DFT results

When cubic ordered CsBr0.75Cl0.25 in Im-3m, #229 is calculated with r2SCAN+D4, the calculated band gap is 5.37 eV.